| crystal | system | method | remark | stable charge state q for all Fermi levels in the 4H-SiC gap [e] |
|---|---|---|---|---|
| C_Si defect near the polar-face SiO2/4H-SiC interface | 2.1 Å into the amorphous SiO2 from interface 1, the Si face, (0001), of 4H-SiC against SiO2, at a site bonded to 4 O | r²SCAN | one site in one model; shallow levels aren't counted; includes a wider rearrangement of the stack | 0.00 |